We ran r2SCAN on monoclinic K₂AlInSb₂ in Cm, No. 8 and found that its E_form is -0.47 eV atom⁻¹.
When monoclinic NbSnS₄ in P2/m, No. 10 is calculated with MS-B86bl (remark: doubtful: it includes the strain energy of another functional's geometry), the E_form is -0.54 eV atom⁻¹.
We ran r2SCAN on cubic MgMoF₆ in Fm3̄m, No. 225 and found that its E_form is -3.13 eV atom⁻¹.
In the lab, SiO2 (α quartz, P3121) shows a formation enthalpy of -911 kJ/mol, or -3.15 eV/atom (298.15 K). When SiO2 in P6222 is calculated with MACE-MPA-0+D3(BJ) (machine-learned potential), the E_form is -2.99 eV atom⁻¹.
Experimentally, RuSi2 (phase not stated) has a formation enthalpy of -0.231 eV/atom (298 K). When RuSi2 in P4/mmm is calculated with PBEsol, the E_form is -0.49 eV atom⁻¹.
We ran r2SCAN on Nb4V4Ru4Al3Ga in P-43m and found that its E_form is -0.52 eV atom⁻¹.
When tetragonal Mg₄Au₃In in P4/mmm, No. 123 is calculated with SCAN+rVV10 (remark: doubtful: it includes the strain energy of another functional's geometry), the E_form is -0.61 eV atom⁻¹.
We ran r2SCAN on monoclinic CaNi₅Se₆ in C2/m, No. 12 and found that its E_form is -0.48 eV atom⁻¹.
When tetragonal GaAsS₄ in I4̄, No. 82 is calculated with LDA, the E_form is -0.33 eV atom⁻¹.
When monoclinic Ni₂GaS₃ in Cm, No. 8 is calculated with TM (remark: doubtful: it includes the strain energy of another functional's geometry), the E_form is -0.47 eV atom⁻¹.
When orthorhombic PtLi in Pmmn, No. 59 is calculated with LDA (remark: doubtful: it includes the strain energy of another functional's geometry), the E_form is -0.39 eV atom⁻¹.
We ran LDA on orthorhombic SrCaPb₂Te₄ in Imma, No. 74 (remark: doubtful: it includes the strain energy of another functional's geometry) and found that its E_form is -1.06 eV atom⁻¹.
We ran r2SCAN on orthorhombic Cs₃AgH₄ in Imm2, No. 44 and found that its E_form is -0.17 eV atom⁻¹.
When tetragonal K₂GeI₄ in I4/mmm, No. 139 is calculated with r2SCAN, the E_form is -1.19 eV atom⁻¹.
When orthorhombic MgHgZnS₃ in Imm2, No. 44 is calculated with HSE06, the E_form is -0.89 eV atom⁻¹.
We ran rVV10 on tetragonal Na₂HCl in P4/mmm, No. 123 and found that its E_form is -1.08 eV atom⁻¹.
We ran rev-vdW-DF2 on trigonal TaWS₂Te₂ in P3m1, No. 156 and found that its E_form is -0.54 eV atom⁻¹.
We ran MACE-MPA-0 (machine-learned potential) on tetragonal VCr₂Mn₃ in P4/mmm, No. 123 and found that its E_form is -0.08 eV atom⁻¹.
We ran r2SCAN on tetragonal PbZnSbF in P4/nmm, No. 129 and found that its E_form is -0.95 eV atom⁻¹.
We ran optB86b-vdW on rhombohedral PbCdSTe in R3m, No. 160 (remark: doubtful: it includes the strain energy of another functional's geometry) and found that its E_form is -0.48 eV atom⁻¹.
We ran PET-MAD-S 1.6+D3(BJ) (machine-learned potential) on trigonal Sc₂H₂ClBr₃ in P3m1, No. 156 and found that its E_form is -1.76 eV atom⁻¹.
We ran rev-vdW-DF2 on rhombohedral Ge₃Sc₂Se₃Te₃ in R3m, No. 160 and found that its E_form is -0.79 eV atom⁻¹.
When orthorhombic Ta₂Pd₂GeSi in Pmc2₁, No. 26 is calculated with r2SCAN+rVV10, the E_form is -0.54 eV atom⁻¹.
We ran LDA on monoclinic PbSn₂CdS₄ in P2/m, No. 10 (remark: doubtful: it includes the strain energy of another functional's geometry) and found that its E_form is -0.52 eV atom⁻¹.
We ran r2SCAN-L on triclinic Sb₄O₂S₂TeSe in P1̄, No. 2 (P1̄-ordered, unlike-pair fraction 67%) (remark: doubtful: it includes the strain energy of another functional's geometry) and found that its E_form is -0.62 eV atom⁻¹.
We ran r2SCAN on tetragonal FeRh₄CuGa₂ in P4/mmm, No. 123 and found that its E_form is -0.50 eV atom⁻¹.
We ran r2SCAN+SOC on rhombohedral Zr₂In₂C in R3̄m, No. 166 and found that its E_form is -0.67 eV atom⁻¹.
When tetragonal ScPt₅As in P4/mmm, No. 123 is calculated with r2SCAN+rVV10, the E_form is -0.81 eV atom⁻¹.
We ran rVV10 on monoclinic AsSF in P2₁, No. 4 and found that its E_form is -1.07 eV atom⁻¹.
We ran r2SCAN on YCu2Sn2 in P4/nmm and found that its E_form is -0.38 eV atom⁻¹.
We ran MACE-MPA-0 (machine-learned potential) on orthorhombic V₄Pd₃Pt in Fmm2, No. 42 and found that its E_form is -0.27 eV atom⁻¹.
When orthorhombic Hg₂ZnTe₃ in Immm, No. 71 is calculated with PBEsol, the E_form is -0.09 eV atom⁻¹.